HfTiVTe6 in P3m1, No. 156 (+0.8% biaxial strain in the (0001) plane) was studied in TM, where its mean density of states in a window of roughly ±0.2 eV centred on EF equals 0.561 states/eV per atom, its spin polarization P close to the Fermi level equals 43.65 % and its maximum spin magnetic moment on a single atom equals 1.501 Bohr magnetons.
C2H7N3O2 in P-1, No. 2 (at 4 GPa) was studied in r2SCAN+D4 (remark: doubtful), where its mh* (harmonic average over directions) equals 2.677 m₀.